Calculated properties

orthorhombic GaAl2N3 [Cmc2_1], (1 0 0) surface plane, thickness t = 9.4 Å | HSE06@PBE | electron affinity 2.84 eV